Simulation summary

Task: estimate the PBE0@PBE result for a two-dimensional structure of B₂NSb (+2.25% biaxial strain in its plane).
Answer: calculated energy gap 1.65 eV